Computed values

When Ag3 Co2 F7 (#2) is calculated with r²SCAN+U (remark: the magnetic order is undecided), the magnetic moment per atom is 0.00 μB per atom. We ran DFT-PBE on K3 O3 S1 V1 (#11) and found that its magnetic moment per atom is 0.00 μB per atom. We ran DFT-PBE on Bi1 Li1 Sr1 (#194) and found that its magnetic moment per atom is 0.00 μB per atom. We ran DFT-PBE on B4 Mo1 U1 (#65) and found that its magnetic moment per atom is 0.11 μB per atom. When FeScO3 (P63cm) is calculated with r²SCAN+U, the magnetic moment per atom is 0.00 μB per atom. We ran DFT (r2SCAN) on Al5 Ir1 Os1 Re3 (#99) and found that its magnetic moment per atom is 0.00 μB per atom. When Gd2 Lu1 Pt2 (#12) is calculated with DFT (r2SCAN) (remark: the magnetic order is undecided), the magnetic moment per atom is 0.00 μB per atom. We ran r²SCAN+U+rVV10 on Ca2 Mn3 O8 (#12) (remark: the magnetic order is undecided) and found that its magnetic moment per atom is 0.69 μB per atom. We ran r²SCAN+rVV10 on Na1 Th7 (#225) and found that its magnetic moment per atom is 0.00 μB per atom. When CaLa3Ni4O12 (Im-3) is calculated with DFT (r2SCAN), the magnetic moment per atom is 0.15 μB per atom. When F4 Ti1 (#82) is calculated with DFT (r2SCAN), the magnetic moment per atom is 0.00 μB per atom. We ran DFT-PBE on cubic perovskite EuNbO3 and found that its magnetic moment per atom is 1.38 μB per atom. We ran DFT (r2SCAN) on Eu1 Ge2 Ir4 (#65) and found that its magnetic moment per atom is 0.96 μB per atom. We ran r²SCAN+rVV10 on Ag1 B2 Li1 O4 (#2) and found that its magnetic moment per atom is 0.00 μB per atom. When Fe3GaAs (P-6m2) is calculated with DFT-PBE, the magnetic moment per atom is 1.12 μB per atom. When C3H3N3Cl4 (#5) is calculated with r²SCAN+rVV10, the magnetic moment per atom is 0.00 μB per atom. When Cs2BaF4 (Cmce) is calculated with r²SCAN+rVV10, the magnetic moment per atom is 0.00 μB per atom. When Cs1 O1 Rb1 (#189) is calculated with r²SCAN+rVV10, the magnetic moment per atom is 0.00 μB per atom. We ran DFT (r2SCAN) on As1 Co6 Mn3 Sn2 (#65) and found that its magnetic moment per atom is 1.34 μB per atom. When I3 Rh1 Te6 (#167) is calculated with r²SCAN+D4, the magnetic moment per atom is 0.00 μB per atom. When Ni2SbP3 (Pc) is calculated with DFT (r2SCAN), the magnetic moment per atom is 0.00 μB per atom. We ran r²SCAN+rVV10 on Ba1 Ca1 Cl4 (#13) and found that its magnetic moment per atom is 0.00 μB per atom. When Al1 C4 Na1 (#134) is calculated with DFT (r2SCAN), the magnetic moment per atom is 0.00 μB per atom. We ran DFT (r2SCAN) on Cs1 F5 Tl4 (#11) and found that its magnetic moment per atom is 0.00 μB per atom. We ran DFT (r2SCAN) on In1 Pt2 Th2 (#127) and found that its magnetic moment per atom is 0.00 μB per atom. When AgGaGeSe4 (I-4) is calculated with r²SCAN+rVV10, the magnetic moment per atom is 0.00 μB per atom. We ran DFT (r2SCAN) on La2V2O3Se2 (I4/mmm) and found that its magnetic moment per atom is 0.00 μB per atom. We ran DFT (r2SCAN) on Te1 Tl1 (#140) and found that its magnetic moment per atom is 0.00 μB per atom. When Fe1 Mo1 O8 Ta2 (#44) is calculated with r²SCAN+U, the magnetic moment per atom is 0.00 μB per atom. When F6 Lu1 Sc1 (#225) is calculated with PBE0, the magnetic moment per atom is 0.00 μB per atom. We ran DFT (r2SCAN) on GdNiP (P63/mmc) and found that its magnetic moment per atom is 2.42 μB per atom. When RbLi2YF6 (P21) is calculated with DFT (r2SCAN), the magnetic moment per atom is 0.00 μB per atom.